DFT results

potassium gallium hydride (KGaH4) [#62], point defect Li_i, chemical potential limit: equilibrium with host decomposition phases by r²SCAN with HSE06 band edges (remark: further charges may be stable) => energy of formation for net charge +1 with the electron chemical potential at the VBM -2.92 eV
La2O2Se [P-3m1], O vacancy, in the growth that favours it most by r²SCAN with HSE06 band edges (remark: further charges may be stable) => energy of formation for net charge +2 with the electron chemical potential at the VBM -3.90 eV, energy of formation for net charge +1 with the electron chemical potential at the VBM -2.28 eV, energy of formation for net charge 0 with the electron chemical potential at the VBM 0.36 eV